Relaxed structures from a DFT study of S on Si's site next to interstitial C in Si (Fd-3m)

They can include metastable forms, forms that only their symmetry keeps from distorting, and reference structures, such as a clean host or a free molecule. Many lattices were held, and may come from another functional. Learned potentials proposed many of the starting structures, and made any amorphous part.

A supercell with the defect (1 C, 1 S and 215 Si atoms, charge +1, net moment 1 μB), relaxed in r2SCAN:
217
Lattice="16.3327 0 0 0 0 16.3327 0 -16.3327 0" pbc="T T T"
Si 0.672 -15.661 0.698
Si 6.141 -15.658 0.693
Si 11.539 -15.657 0.693
Si 3.408 -12.925 0.695
Si 8.871 -12.925 0.683
Si 14.275 -12.926 0.693
Si 0.674 -10.194 0.691
Si 6.14 -10.194 0.691
Si 11.568 -10.205 0.673
Si 3.406 -7.457 0.692
Si 8.848 -7.485 0.681
Si 14.289 -7.483 0.674
Si 0.676 -4.788 0.683
Si 6.127 -4.766 0.678
Si 11.566 -4.766 0.683
Si 3.407 -2.059 0.695
Si 14.275 -2.059 0.696
Si 8.848 -2.044 0.679
Si 4.776 -14.291 2.039
Si 15.641 -14.29 2.042
Si 2.041 -11.557 2.039
Si 7.508 -11.561 2.035
Si 12.916 -11.562 2.046
Si 4.771 -8.826 2.036
Si 10.21 -8.846 2.04
Si 15.645 -8.834 2.044
Si 7.487 -6.123 2.042
Si 12.929 -6.126 2.041
Si 10.206 -3.404 2.044
Si 15.645 -3.427 2.036
Si 2.043 -0.692 2.042
Si 12.908 -0.688 2.039
Si 10.199 -14.291 2.055
Si 2.041 -6.117 2.055
Si 4.77 -3.415 2.051
Si 7.496 -0.688 2.051
Si 3.409 -15.656 3.388
Si 8.847 -15.656 3.414
Si 14.269 -15.655 3.386
Si 0.673 -12.922 3.387
Si 6.145 -12.925 3.383
Si 11.554 -12.925 3.404
Si 3.406 -10.188 3.384
Si 8.854 -10.203 3.409
Si 14.277 -10.195 3.396
Si 0.675 -7.474 3.403
Si 6.127 -7.477 3.411
Si 11.567 -7.485 3.403
Si 3.403 -4.767 3.415
Si 8.844 -4.763 3.406
Si 14.286 -4.772 3.412
Si 0.677 -2.065 3.383
Si 6.131 -2.05 3.403
Si 11.559 -2.046 3.414
Si 2.042 -14.288 4.727
Si 12.908 -14.295 4.745
Si 15.642 -11.557 4.739
Si 4.79 -11.545 4.716
Si 2.048 -8.827 4.743
Si 4.769 -0.682 4.748
Si 15.627 -0.709 4.713
Si 7.491 -14.283 4.758
Si 10.205 -11.565 4.776
Si 7.49 -8.84 4.766
Si 12.924 -8.842 4.77
Si 4.765 -6.123 4.779
Si 10.206 -6.123 4.764
Si 15.649 -6.126 4.776
Si 2.035 -3.408 4.76
Si 7.486 -3.405 4.772
Si 12.924 -3.408 4.769
Si 10.203 -0.683 4.779
Si 0.658 -15.678 6.038
Si 3.427 -12.908 6.046
Si 6.132 -15.656 6.101
Si 11.569 -15.652 6.132
Si 8.842 -12.931 6.134
Si 14.258 -12.914 6.077
Si 0.666 -10.176 6.079
Si 6.127 -10.206 6.12
Si 11.569 -10.205 6.135
Si 3.401 -7.489 6.133
Si 8.848 -7.481 6.13
Si 14.287 -7.489 6.136
Si 0.68 -4.762 6.133
Si 6.122 -4.756 6.139
Si 11.563 -4.766 6.131
Si 3.408 -2.047 6.101
Si 8.836 -2.042 6.14
Si 14.29 -2.044 6.121
Si 4.772 -14.261 7.412
Si 15.609 -14.325 7.36
Si 2.073 -11.527 7.369
Si 2.012 -0.686 7.408
Si 10.207 -14.291 7.491
Si 7.477 -11.567 7.491
Si 12.937 -11.57 7.487
Si 4.765 -8.857 7.49
Si 15.655 -8.854 7.488
Si 10.206 -8.844 7.491
Si 2.041 -6.125 7.491
Si 7.484 -6.123 7.492
Si 12.928 -6.123 7.492
Si 4.754 -3.387 7.49
Si 10.205 -3.402 7.492
Si 15.651 -3.394 7.489
Si 7.471 -0.671 7.491
Si 12.939 -0.681 7.488
Si 0.773 -13.03 8.597
Si 3.261 -15.513 8.712
Si 8.842 -15.651 8.849
Si 14.304 -15.628 8.832
Si 6.111 -12.949 8.838
Si 11.573 -12.93 8.846
Si 3.379 -10.221 8.836
Si 0.68 -7.491 8.848
Si 6.122 -7.49 8.85
Si 3.401 -4.76 8.848
Si 0.701 -2.027 8.836
Si 11.572 -2.039 8.849
Si 14.353 -10.271 8.855
Si 8.843 -10.21 8.851
Si 11.581 -7.499 8.853
Si 14.293 -4.761 8.85
Si 8.827 -4.746 8.854
Si 6.05 -1.967 8.858
C 2 -14.258 9.331
Si 15.78 -11.7 10.148
Si 7.482 -14.288 10.207
Si 12.936 -14.292 10.205
Si 4.72 -11.612 10.194
Si 10.212 -11.569 10.206
Si 2.043 -8.852 10.207
Si 7.471 -8.861 10.213
Si 12.966 -8.88 10.197
Si 4.764 -6.122 10.206
Si 10.206 -6.121 10.206
Si 15.653 -6.127 10.207
Si 2.04 -3.397 10.206
Si 7.446 -3.361 10.2
Si 12.946 -3.386 10.21
Si 10.207 -0.68 10.207
Si 15.695 -0.636 10.191
Si 4.632 -0.549 10.187
S 1.788 -14.029 11.042
Si 0.707 -10.254 11.548
Si 11.571 -15.653 11.565
Si 6.11 -15.645 11.558
Si 14.333 -12.955 11.551
Si 8.847 -12.929 11.566
Si 6.095 -10.234 11.578
Si 11.585 -10.217 11.563
Si 3.404 -7.487 11.565
Si 8.846 -7.494 11.57
Si 14.301 -7.501 11.565
Si 0.68 -4.762 11.566
Si 6.125 -4.758 11.564
Si 11.578 -4.761 11.569
Si 3.396 -2.027 11.559
Si 8.842 -2.041 11.566
Si 14.317 -2.011 11.577
Si 0.592 -15.774 11.844
Si 3.53 -12.84 11.851
Si 10.21 -14.29 12.923
Si 7.489 -11.572 12.932
Si 12.96 -11.581 12.91
Si 10.221 -8.851 12.923
Si 15.668 -8.878 12.908
Si 4.76 -8.842 12.935
Si 2.043 -6.123 12.923
Si 7.49 -6.12 12.925
Si 12.936 -6.135 12.923
Si 4.767 -3.391 12.918
Si 10.204 -3.407 12.925
Si 15.655 -3.405 12.933
Si 7.476 -0.681 12.918
Si 12.923 -0.678 12.936
Si 4.844 -14.332 13.039
Si 15.577 -14.292 13.046
Si 2.041 -11.497 13.048
Si 2.082 -0.759 13.035
Si 8.842 -15.65 14.279
Si 0.675 -12.93 14.343
Si 6.168 -12.913 14.35
Si 11.579 -12.93 14.276
Si 8.851 -10.203 14.284
Si 14.296 -10.211 14.285
Si 0.683 -7.495 14.274
Si 6.13 -7.481 14.285
Si 11.571 -7.486 14.289
Si 3.403 -4.758 14.28
Si 8.849 -4.767 14.291
Si 14.286 -4.767 14.286
Si 0.662 -2.083 14.349
Si 6.128 -2.044 14.29
Si 11.563 -2.048 14.288
Si 3.414 -15.666 14.355
Si 14.233 -15.674 14.364
Si 3.421 -10.152 14.365
Si 10.218 -11.566 15.636
Si 7.492 -8.841 15.646
Si 12.933 -8.847 15.645
Si 4.766 -6.116 15.642
Si 15.652 -6.135 15.636
Si 12.924 -3.408 15.649
Si 10.199 -0.682 15.643
Si 2.041 -14.294 15.687
Si 7.515 -14.296 15.679
Si 12.892 -14.284 15.686
Si 4.775 -11.557 15.682
Si 15.638 -11.558 15.675
Si 2.034 -8.809 15.687
Si 10.21 -6.127 15.652
Si 2.047 -3.43 15.678
Si 7.489 -3.405 15.651
Si 4.784 -0.702 15.682
Si 15.638 -0.694 15.684

A supercell with the defect (1 C, 1 S and 63 Si atoms, charge +1, net moment 1 μB), relaxed in r2SCAN:
65
Lattice="10.8884 0 0 0 0 10.8885 0 -10.8885 0" pbc="T T T"
S 1.795 -3.087 0.148
Si 0.708 -10.266 0.641
Si 6.115 -4.767 0.649
Si 6.127 -10.218 0.686
Si 3.405 -7.481 0.66
Si 8.873 -7.475 0.677
Si 8.885 -2.065 0.655
Si 0.599 -4.866 0.926
Si 3.554 -1.942 0.959
Si 10.225 -8.891 1.993
Si 4.772 -8.833 2.027
Si 7.47 -6.134 2.016
Si 7.523 -0.689 2.011
Si 2.086 -6.196 2.112
Si 4.854 -3.452 2.127
Si 10.129 -3.407 2.144
Si 2.044 -0.612 2.143
Si 8.849 -10.204 3.384
Si 3.418 -10.141 3.447
Si 0.655 -7.54 3.4
Si 6.131 -7.491 3.398
Si 3.418 -4.781 3.441
Si 8.771 -4.789 3.439
Si 0.67 -2.04 3.435
Si 6.174 -2.02 3.417
Si 10.168 -6.171 4.725
Si 4.797 -0.646 4.74
Si 7.491 -8.85 4.756
Si 2.037 -8.823 4.791
Si 4.784 -6.142 4.78
Si 2.046 -3.404 4.761
Si 7.462 -3.398 4.793
Si 10.195 -0.661 4.765
Si 0.651 -4.808 6.041
Si 0.662 -10.183 6.121
Si 6.135 -10.197 6.136
Si 3.411 -7.49 6.136
Si 8.834 -7.502 6.14
Si 6.123 -4.775 6.144
Si 3.433 -2.019 6.065
Si 8.815 -2.021 6.106
Si 2.01 -6.13 7.421
Si 4.769 -3.371 7.44
Si 10.163 -3.447 7.358
Si 2.081 -0.646 7.397
Si 4.768 -8.846 7.499
Si 10.2 -8.847 7.506
Si 7.485 -6.129 7.5
Si 7.485 -0.67 7.5
Si 0.755 -2.158 8.596
Si 3.254 -4.637 8.723
Si 3.389 -10.216 8.844
Si 0.698 -7.479 8.84
Si 8.855 -4.744 8.831
Si 6.119 -2.053 8.845
Si 8.879 -10.247 8.869
Si 6.071 -7.435 8.863
C 1.98 -3.39 9.335
Si 10.318 -0.808 10.137
Si 2.044 -8.849 10.202
Si 7.484 -8.831 10.195
Si 10.249 -6.081 10.182
Si 4.643 -6.012 10.176
Si 7.492 -3.401 10.199
Si 4.745 -0.702 10.199

A supercell with the defect (1 C, 1 S and 63 Si atoms, charge +1, net moment 1 μB), relaxed in HSE06:
65
Lattice="10.8884 0 0 0 0 10.8885 0 -10.8885 0" pbc="T T T"
S 1.783 -3.076 0.149
Si 0.708 -10.266 0.641
Si 6.116 -4.768 0.649
Si 6.126 -10.219 0.685
Si 3.406 -7.482 0.66
Si 8.873 -7.475 0.676
Si 8.885 -2.066 0.655
Si 0.598 -4.866 0.927
Si 3.552 -1.941 0.959
Si 10.225 -8.89 1.992
Si 4.773 -8.833 2.027
Si 7.471 -6.134 2.016
Si 7.524 -0.689 2.01
Si 2.089 -6.195 2.112
Si 4.854 -3.455 2.127
Si 10.13 -3.406 2.143
Si 2.043 -0.611 2.142
Si 8.849 -10.205 3.384
Si 3.418 -10.141 3.448
Si 0.656 -7.54 3.399
Si 6.131 -7.491 3.398
Si 3.418 -4.781 3.443
Si 8.772 -4.789 3.439
Si 0.671 -2.041 3.435
Si 6.174 -2.022 3.415
Si 10.169 -6.171 4.724
Si 4.798 -0.647 4.739
Si 7.492 -8.85 4.756
Si 2.036 -8.822 4.792
Si 4.784 -6.142 4.78
Si 2.046 -3.404 4.761
Si 7.462 -3.399 4.792
Si 10.196 -0.661 4.764
Si 0.65 -4.809 6.042
Si 0.662 -10.184 6.12
Si 6.135 -10.198 6.135
Si 3.411 -7.489 6.138
Si 8.835 -7.503 6.14
Si 6.122 -4.775 6.145
Si 3.433 -2.019 6.065
Si 8.815 -2.022 6.105
Si 2.01 -6.127 7.424
Si 4.767 -3.371 7.442
Si 10.163 -3.448 7.358
Si 2.081 -0.646 7.395
Si 4.768 -8.847 7.497
Si 10.2 -8.847 7.505
Si 7.485 -6.129 7.499
Si 7.485 -0.67 7.499
Si 0.755 -2.156 8.595
Si 3.254 -4.635 8.729
Si 3.389 -10.216 8.843
Si 0.697 -7.48 8.84
Si 8.854 -4.746 8.831
Si 6.119 -2.053 8.845
Si 8.879 -10.248 8.871
Si 6.072 -7.437 8.862
C 1.98 -3.384 9.344
Si 10.32 -0.809 10.137
Si 2.044 -8.849 10.202
Si 7.485 -8.832 10.196
Si 10.248 -6.082 10.181
Si 4.645 -6.014 10.175
Si 7.492 -3.401 10.199
Si 4.746 -0.701 10.197

A supercell with the defect (1 C, 1 S and 63 Si atoms, charge +1, net moment 1 μB), relaxed in PBEsol:
65
Lattice="10.8884 0 0 0 0 10.8885 0 -10.8885 0" pbc="T T T"
S 1.761 -3.037 0.159
Si 0.713 -10.279 0.632
Si 6.121 -4.776 0.642
Si 6.127 -10.222 0.685
Si 3.414 -7.485 0.658
Si 8.881 -7.475 0.675
Si 8.89 -2.065 0.654
Si 0.611 -4.859 0.922
Si 3.565 -1.945 0.972
Si 10.23 -8.902 1.982
Si 4.773 -8.838 2.027
Si 7.471 -6.141 2.013
Si 7.527 -0.69 2.007
Si 2.097 -6.197 2.11
Si 4.865 -3.467 2.129
Si 10.125 -3.41 2.146
Si 2.045 -0.612 2.146
Si 8.85 -10.202 3.381
Si 0.651 -7.541 3.39
Si 6.132 -7.494 3.398
Si 3.419 -4.78 3.444
Si 8.762 -4.79 3.441
Si 0.671 -2.043 3.432
Si 6.174 -2.018 3.411
Si 3.413 -10.135 3.453
Si 10.163 -6.175 4.718
Si 4.795 -0.645 4.737
Si 7.493 -8.851 4.757
Si 2.034 -8.812 4.795
Si 4.785 -6.144 4.779
Si 2.046 -3.403 4.762
Si 7.455 -3.393 4.796
Si 10.195 -0.661 4.759
Si 0.651 -4.815 6.035
Si 0.658 -10.181 6.118
Si 6.136 -10.199 6.135
Si 3.413 -7.486 6.143
Si 8.836 -7.503 6.143
Si 6.121 -4.778 6.147
Si 3.435 -2.02 6.066
Si 8.815 -2.017 6.104
Si 10.161 -3.451 7.347
Si 2.012 -6.123 7.426
Si 4.763 -3.376 7.446
Si 2.081 -0.643 7.394
Si 4.77 -8.848 7.499
Si 10.199 -8.849 7.51
Si 7.487 -6.129 7.501
Si 7.485 -0.668 7.502
Si 0.762 -2.17 8.592
Si 3.235 -4.619 8.746
Si 3.389 -10.216 8.845
Si 0.702 -7.477 8.839
Si 8.857 -4.739 8.829
Si 6.118 -2.054 8.844
Si 8.881 -10.251 8.877
Si 6.069 -7.432 8.863
C 1.968 -3.385 9.361
Si 10.327 -0.824 10.127
Si 2.044 -8.849 10.203
Si 7.483 -8.828 10.194
Si 10.252 -6.077 10.178
Si 4.635 -6.008 10.168
Si 7.492 -3.399 10.199
Si 4.741 -0.707 10.2

A supercell with the defect (1 C, 1 S and 63 Si atoms, charge +1, net moment 1 μB), relaxed in RPBE:
65
Lattice="10.8884 0 0 0 0 10.8885 0 -10.8885 0" pbc="T T T"
S 1.771 -3.052 0.16
Si 0.709 -10.271 0.636
Si 6.119 -4.773 0.644
Si 6.127 -10.219 0.684
Si 3.41 -7.483 0.657
Si 8.877 -7.474 0.674
Si 8.887 -2.064 0.653
Si 0.6 -4.868 0.927
Si 3.567 -1.936 0.969
Si 10.227 -8.895 1.987
Si 4.773 -8.836 2.026
Si 7.47 -6.139 2.013
Si 7.525 -0.689 2.008
Si 2.094 -6.198 2.112
Si 4.862 -3.461 2.129
Si 10.124 -3.407 2.146
Si 2.044 -0.61 2.145
Si 8.85 -10.202 3.382
Si 0.653 -7.541 3.395
Si 6.131 -7.493 3.397
Si 3.419 -4.78 3.443
Si 8.765 -4.791 3.44
Si 0.671 -2.042 3.433
Si 6.176 -2.018 3.413
Si 3.417 -10.137 3.451
Si 10.165 -6.174 4.722
Si 4.797 -0.646 4.738
Si 7.492 -8.851 4.757
Si 2.036 -8.818 4.794
Si 4.785 -6.143 4.779
Si 2.045 -3.404 4.761
Si 7.458 -3.396 4.795
Si 10.195 -0.66 4.761
Si 0.651 -4.812 6.037
Si 0.659 -10.182 6.119
Si 6.136 -10.198 6.136
Si 3.413 -7.488 6.14
Si 8.835 -7.503 6.142
Si 6.123 -4.778 6.146
Si 3.434 -2.019 6.065
Si 8.814 -2.018 6.104
Si 2.01 -6.129 7.423
Si 4.767 -3.373 7.443
Si 10.16 -3.449 7.351
Si 2.082 -0.643 7.395
Si 4.769 -8.848 7.5
Si 10.198 -8.849 7.509
Si 7.486 -6.13 7.502
Si 7.485 -0.669 7.501
Si 0.756 -2.161 8.593
Si 3.249 -4.633 8.735
Si 3.39 -10.216 8.844
Si 0.699 -7.479 8.839
Si 8.856 -4.742 8.83
Si 6.12 -2.054 8.844
Si 8.879 -10.249 8.875
Si 6.07 -7.435 8.865
C 1.973 -3.39 9.348
Si 10.322 -0.815 10.132
Si 2.043 -8.849 10.203
Si 7.484 -8.83 10.194
Si 10.25 -6.08 10.18
Si 4.641 -6.012 10.171
Si 7.492 -3.4 10.199
Si 4.746 -0.702 10.198
